Computed values

crystal, symmetry, case, functional, result
TiVMoCo(110), P4mm, d_slab = 4.3 Å, r2SCAN, mean distance to the nearest neighbour 2.316 Å; distance between the film's outermost nuclei 2.151 Å; shortest distance between two atoms 2.258 Å
W₆Mo(100), Fmmm, d_slab = 7.9 Å, r2SCAN, mean distance to the nearest neighbour 2.558 Å; distance between the film's outermost nuclei 6.139 Å; shortest distance between two atoms 2.483 Å
Ti₂PtAl₃(101̄0), P6₃/mmc, d_slab = 4.5 Å, PBEsol, mean distance to the nearest neighbour 2.543 Å; distance between the film's outermost nuclei 3.204 Å; shortest distance between two atoms 2.462 Å
Pd3In, P63/mmc, "(0001) surface, 6.8 Å film", r2SCAN, mean distance to the nearest neighbour 2.790 Å; distance between the film's outermost nuclei 4.517 Å; shortest distance between two atoms 2.786 Å
Y3PtIn3Sn2, -, "(10-10) film, about 13 Å thick (on the ordered crystal's own axes), with Ge for the outermost Sn", PBEsol, mean distance to the nearest neighbour 2.848 Å; height between the outermost atoms 11.10 Å; distance from a replaced site to the nearest atom of the rest of the film 2.756 Å
AuSn₄Sb(001), C2/c, d_slab = 8.8 Å, PBEsol, mean distance to the nearest neighbour 2.813 Å; distance between the film's outermost nuclei 7.111 Å; shortest distance between two atoms 2.701 Å
gallium-III(101), -, d_slab = 9.5 Å, r2SCAN, mean distance to the nearest neighbour 2.787 Å; distance between the film's outermost nuclei 6.823 Å; shortest distance between two atoms 2.764 Å
La₂PtSe(112̄0), P6₃/mmc, d_slab = 8.2 Å, r2SCAN, mean distance to the nearest neighbour 2.879 Å; distance between the film's outermost nuclei 6.415 Å; shortest distance between two atoms 2.816 Å
vanadium diselenide, Cmce, "ultrathin sheet, 4 layers thick", rVV10, mean distance to the nearest neighbour 2.524 Å; height between the outermost atoms 22.42 Å; mean spacing of the layers 6.402 Å
La2Pt2Au, P4/mbm, "(100) surface, 11.5 Å film", r2SCAN, mean distance to the nearest neighbour 2.888 Å; distance between the film's outermost nuclei 10.47 Å; shortest distance between two atoms 2.780 Å
Fe2Pt3, Fdd2, "(100) surface, 9.2 Å film", r2SCAN, mean distance to the nearest neighbour 2.546 Å; distance between the film's outermost nuclei 7.038 Å; shortest distance between two atoms 2.470 Å
Sc4ZrRh, C2/m, "(110) surface, 12.6 Å film", r2SCAN, mean distance to the nearest neighbour 2.738 Å; distance between the film's outermost nuclei 11.90 Å; shortest distance between two atoms 2.537 Å